First-principles data

At the HSE level, CaTcO3 (R-3c) shows a calculated minimum direct energy gap of 2.79 eV.